Calculations on MgNiSb in I4/mmm with r2SCAN+rVV10 yield a volumetric mass density of 5.80 g/cm^3, an atomization energy per atom of 3.34 eV/atom and a Fermi-level density of states of 0.548 per eV per atom.

With r2SCAN+rVV10, we obtain for SnGaCs₂Br₆ in R3m a volumetric mass density of 4.38 g/cm^3 and an atomization energy per atom of 3.04 eV/atom.

Calculations on MgKAs in P6₃/mmc with GGA-PBE yield a volumetric mass density of 2.53 g/cm^3 and an atomization energy per atom of 2.34 eV/atom.

Calculations on BiSnAuNi in P3m1 with r²SCAN yield a volumetric mass density of 11.51 g/cm^3, an energy above the convex hull of competing phases of 44 meV/atom, an atomization energy per atom of 3.48 eV/atom and a Fermi-level density of states of 0.45 per eV per atom.

Calculations on EuRbAs₂O₇ in R3m with r²SCAN yield a volumetric mass density of 3.85 g/cm^3, an energy above the convex hull of competing phases of 58 meV/atom and an atomization energy per atom of 4.55 eV/atom.

Calculations on V₄HO₅ in C2 with r2SCAN+U yield a volumetric mass density of 4.70 g/cm^3.

Calculations on LaGd2FeC in Pnma with GGA-PBE yield a volumetric mass density of 7.77 g/cm^3, an energy above the convex hull of competing phases of 226 meV/atom, an atomization energy per atom of 4.81 eV/atom and a Fermi-level density of states of 1.07 per eV per atom.

With r2SCAN+rVV10, we obtain for PtTl₂F₆ in P3̄m1 a volumetric mass density of 8.45 g/cm^3, an energy above the convex hull of competing phases of -36 meV/atom and an atomization energy per atom of 3.67 eV/atom.

Calculations on Ti₃Li₄O₈ in F222 with r²SCAN yield a volumetric mass density of 3.54 g/cm^3, an energy above the convex hull of competing phases of 45 meV/atom and an atomization energy per atom of 5.79 eV/atom.

Calculations on Li4Al3F13 in P-43m with GGA-PBE yield a volumetric mass density of 1.09 g/cm^3, an energy above the convex hull of competing phases of 83 meV/atom and an atomization energy per atom of 4.83 eV/atom.

Calculations on CrCuCsF₆ in Imma with r2SCAN+rVV10 yield a volumetric mass density of 4.47 g/cm^3, an energy above the convex hull of competing phases of -19 meV/atom and an atomization energy per atom of 4.32 eV/atom.

Calculations on CrBeO₄ in I4̄ with r²SCAN yield a volumetric mass density of 2.33 g/cm^3 and an atomization energy per atom of 5.22 eV/atom.